Calculated properties

r2SCAN+SOC gives rhombohedral In₃AlBi₄ [R3m] (in the unit cell of In₃AlSb₄) a density of states within about 0.2 eV of the Fermi level of 0.047 states/eV per atom.

GGA-PBEsol gives rhombohedral Ta₂W₄Ti [R-3m] a density of states within about 0.2 eV of the Fermi level of 0.980 states/eV per atom, a shear modulus (Hill average) of 84.33 GPa, a Young's modulus (Hill average) of 227.7 GPa, an elastic constant C11 of 361.0 GPa, an elastic constant C12 of 196.2 GPa and an elastic constant C13 of 194.8 GPa.

HSE06 hybrid DFT predicts that tetragonal W₂AlSi₃ [P4mm] has a density of states within about 0.2 eV of the Fermi level of 0.276 states/eV per atom.

SG4 gives tetragonal YAu₄Ag₂ [I4/mmm] a density of states within about 0.2 eV of the Fermi level of 0.553 states/eV per atom.

vdW-DF2 predicts that cubic K₂NaCaF₆ [Fm-3m] (at 6 gigapascals) has a density of states within about 0.2 eV of the Fermi level of 1.853 states/eV per atom.

r2SCAN+D3(BJ)-ATM+SOC predicts that YRhC2 [Amm2] (+1% uniaxial strain along [010]) has a density of states within about 0.2 eV of the Fermi level of 0.182 states/eV per atom, an energy relative to the unstrained cell of 0.894 meV/atom and a uniaxial stress, positive in tension of 2.166 GPa.

r2SCAN meta-GGA predicts that cubic Ti₃Bi [Pm-3n] has a density of states within about 0.2 eV of the Fermi level of 1.718 states/eV per atom.

optB86b-vdW gives cubic MnSn [P2₁3] (in the unit cell of MnGe) a density of states within about 0.2 eV of the Fermi level of 0.670 states/eV per atom, a spin polarisation near the Fermi level of -0.93 % and a largest spin moment on one atom of 1.971 μB.

HSE06 hybrid DFT gives HfZrAg2Cu2Al2 [P-4m2] a density of states within about 0.2 eV of the Fermi level of 0.297 states/eV per atom.

Experimentally, unstrained Ni3Co (Fm-3m) has an ordered moment of 1.9 μB (for Co, neutron diffraction). SOGGA predicts that L12-ordered Ni₃Co (under biaxial strain of +2.4% in the (001) plane, other dimensions fixed) has a density of states within about 0.2 eV of the Fermi level of 1.596 states/eV per atom, a mean Fermi velocity of 2.099 10⁵ m/s, a spin polarisation near the Fermi level of -80.05 %, a largest spin moment on one atom of 1.719 μB, an energy relative to the unstrained cell of 17.85 meV/atom and a mean in-plane stress, positive in tension of 10.97 GPa.

mBEEF predicts that orthorhombic WRuIrRh [Pmmm] (in the unit cell of WRuIrCo) has a density of states within about 0.2 eV of the Fermi level of 0.372 states/eV per atom and a mean Fermi velocity of 6.525 10⁵ m/s.

HSE06 hybrid DFT predicts that orthorhombic TaTiN₂ [Pmn2₁] (in the unit cell of TaWN₂) has a density of states within about 0.2 eV of the Fermi level of 0.365 states/eV per atom.

optB86b-vdW gives V4Au [I4/m] a density of states within about 0.2 eV of the Fermi level of 1.131 states/eV per atom.

HSE03 predicts that Ta2CB [P-6m2] has a density of states within about 0.2 eV of the Fermi level of 0.221 states/eV per atom and a mean Fermi velocity of 6.556 10⁵ m/s.

HSE06 hybrid DFT gives cubic Ir₂TiGa [Fm-3m] a density of states within about 0.2 eV of the Fermi level of 0.852 states/eV per atom and a mean Fermi velocity of 2.666 10⁵ m/s.

SCAN predicts that tetragonal Zr₂InAl [I-4m2] has a density of states within about 0.2 eV of the Fermi level of 0.503 states/eV per atom and a mean Fermi velocity of 3.284 10⁵ m/s.